{"compound": "Sc-Pt-In compound Sc2Pt2In", "space_group": "No. 127", "system": "neutral Sc vacancy defect, 30-atom cell, from the pure elements", "method": "r2SCAN+D3(BJ)+SOC", "remark": "doubtful: it includes the strain energy of another functional's geometry", "defect formation energy [eV]": 4.06}